Calculated properties

| formula | symmetry | functional | result |
|---|---|---|---|
| Pd2CuAu | #123 | r2SCAN meta-GGA | plasma energy 6.29 eV; vF,rms 6.49 ×10⁵ m/s; figure of merit ρ0λ 9.44 ×10⁻¹⁶ Ω m²; lowest Drude plasma frequency 6.27 eV; maximum plasma frequency 6.34 eV; ρλ along the most favorable axis 9.06 ×10⁻¹⁶ Ω m² |
| Mg17PtAl11 | Cm | r2SCAN meta-GGA | C46 1.4 GPa |
| C17H17N3Zn | #15 | r²SCAN+rVV10 | volume 9.3 Å³/atom |
| Rb2NaVF6 | R-3m | r²SCAN+U | net magnetization 0.15 T |
| SrAg2Se2 | #164 | r²SCAN+rVV10 | Ag–Se nearest-neighbor distance 2.73 angstrom; Sr–Se nearest-neighbor distance 3.08 angstrom |
| LiCuMgF6 | #102 | r2SCAN meta-GGA | volume 10.4 Å³/atom |
| Ta4MoIr5 | #123 | r2SCAN meta-GGA | ε2 at 3 eV excluding the intraband (Drude) term 26; ε2 at 5 eV excluding the intraband (Drude) term 13 |
| YVGe | #129 | r2SCAN meta-GGA | avg. Bader vol. (Y) 17.4 Å3; avg. Bader vol. (V) 13.6 Å3; avg. Bader vol. (Ge) 27.4 Å3 |
| C8H16O6S4Sn | #15 | r²SCAN+rVV10 | volume 10.8 Å³/atom |
| Cr2SbS2 | #11 | r2SCAN meta-GGA | plasma energy 2.25 eV; vF,rms 3.75 ×10⁵ m/s; figure of merit ρ0λ 38.7 ×10⁻¹⁶ Ω m²; lowest Drude plasma frequency 1.07 eV; maximum plasma frequency 3.31 eV; ρλ along the most favorable axis 19.1 ×10⁻¹⁶ Ω m² |
| AcBeAlO4 | #82 | r2SCAN meta-GGA | energy above the hull (EAH) 96 meV/atom; cohesive energy of the solid 6.51 eV/atom; density ρ 5.78 g/cm³; formation energy with SOC -3.322 eV/atom |
| Ag2AuAl | #129 | r2SCAN meta-GGA | 4d-projected electron count per Ag site in the occupied bands 9.8; barycentre of the filled part of the Ag 4d band referenced to the Fermi energy -5.04 eV; 5d-projected electron count per Au site in the occupied bands 9.6; barycentre of the filled part of the Au 5d band referenced to the Fermi energy -5.58 eV; 3p-projected electron count per Al site in the occupied bands 2.5; barycentre of the filled part of the Al 3p band referenced to the Fermi energy -4.62 eV |
| TmPdGa | #62 | r2SCAN meta-GGA | ρλ figure of merit along the worst transport axis 23.7 ×10⁻¹⁶ Ω m² |
| V6MnGa | Pm-3 | r2SCAN meta-GGA | reflectance (λ = 450 nm) 55 %; reflectance (λ = 550 nm) 63 %; reflectance (λ = 633 nm) 65 %; reflectance (λ = 650 nm) 66 % |
| La2Au2Zn15 | #166 | r2SCAN meta-GGA | 5d-projected electron count per La site in the occupied bands 3.2; barycentre of the filled part of the La 5d band referenced to the Fermi energy -2.12 eV; 4f-projected electron count per La site in the occupied bands 0.2; barycentre of the filled part of the La 4f band referenced to the Fermi energy -1.69 eV; 5d-projected electron count per Au site in the occupied bands 9.7; barycentre of the filled part of the Au 5d band referenced to the Fermi energy -4.94 eV |
| Sr2InO3F | P4/nmm | r2SCAN meta-GGA | C11 147 GPa; C12 88.1 GPa; C13 69.1 GPa; C33 163 GPa; C44 28.4 GPa; C66 51.0 GPa |
| YMgBi2 | #129 | r²SCAN+rVV10 | shear modulus 27.0 GPa; Young's modulus 69.3 GPa; Poisson ratio 0.28; density ρ 7.98 g/cm³; bulk modulus −V(∂P/∂V) 53.0 GPa; Ranganathan–Ostoja-Starzewski anisotropy index 0.27 |
| Ca2ZrSnO6 | #146 | r2SCAN meta-GGA | shear modulus 81.3 GPa; Young's modulus 209 GPa; Poisson ratio 0.28; density ρ 4.95 g/cm³; bulk modulus −V(∂P/∂V) 156 GPa; Ranganathan–Ostoja-Starzewski anisotropy index 0.15 |
| Bi4Ta3O14 | #15 | r2SCAN meta-GGA | mean net atomic charge of Bi from Bader analysis 2.07 e; mean net atomic charge of Ta from Bader analysis 3.03 e; mean net atomic charge of O from Bader analysis -1.24 e |
| Sc2RuAuC | P4/mmm | r2SCAN meta-GGA | ħω_p (intraband, unscreened) 4.08 eV; smallest eigenvalue of the unscreened plasma frequency tensor 3.61 eV; lowest plasmon energy ħω_pl 14.13 eV; −ε1/ε2 at 633 nm 0.27; percentage of solar radiation absorbed by an opaque slab 42 %; fraction of daylight transmitted by a 10-nm-thick film 37 % |
| Pt4AlSi | #123 | r2SCAN meta-GGA | 5d-projected electron count per Pt site in the occupied bands 9.0; barycentre of the filled part of the Pt 5d band referenced to the Fermi energy -4.06 eV; 3p-projected electron count per Al site in the occupied bands 2.2; barycentre of the filled part of the Al 3p band referenced to the Fermi energy -4.67 eV; 3p-projected electron count per Si site in the occupied bands 2.7; barycentre of the filled part of the Si 3p band referenced to the Fermi energy -5.59 eV |
| Na2BeSiS4 | I-4 | HSE06 hybrid DFT | calculated bandgap energy 4.86 eV |
| Sr3In2Ga3 | Cmcm | r2SCAN meta-GGA | average interband contribution to Im(ε) in the 800–2500 nm range 23 |
| IrBr2Cl6 | #15 | r²SCAN+rVV10 | energy above the hull (EAH) 54 meV/atom; cohesive energy of the solid 2.42 eV/atom; density ρ 3.95 g/cm³; formation energy with SOC -0.382 eV/atom |